Within r²SCAN, BaSbO₂Cl(110) surface in Cmcm, orthorhombic (Ba-terminated, with Cl beneath) is found to have an isotropic part of the surface stress tensor (positive for tension) of -0.3 N/m.